Calculated properties

PET-MAD-S 1.6 (machine-learned potential) predicts that MgCd$_{4}$S$_{4}$Se [Imm2] has a bulk modulus of 58 GPa.